Computed values

Q: What does HSE06 give for CsCuGaAt5 in P3?
A: The computed band gap is 1.68 eV.

Q: What does r2SCAN give for FeSi-type MnSi(110) surface?
A: The surface energy is 1.83 J/m2.